Within PBEsol + Boltzmann transport, Mo/Si-terminated A15 Mo3Si(100) with a flat, clean surface (primitive surface cell) (remark: the same calculation in r2SCAN missed its lab check on pure metals) is found to have a fraction of drift momentum lost in surface scattering, 1 - p (0 if specular) of 0.126, a one surface's contribution to (ρ − ρ_0)d in a thick film, averaged over all current directions of 2.50 μΩ cm nm, a thick-film resistivity increase times thickness per surface for current along the lower-resistivity of two perpendicular in-plane axes of 2.48 μΩ cm nm, an excess resistivity–thickness product per surface of a thick film for transport along the more resistive of two orthogonal surface directions of 2.52 μΩ cm nm, a 1 - p, unrelaxed (0 for a specular surface) of 0.130 and an excess resistivity × film thickness per surface, thick-film limit, assuming completely diffuse surface scattering of 19.84 μΩ cm nm.